[r2SCANh+SOC] dibismuth triselenide in P21/m, monoclinic: calculated band gap E_g = 0.98 eV; vs measured: Bi2Se3 (tetradymite, R-3m): band gap = 0.27 eV (298 K)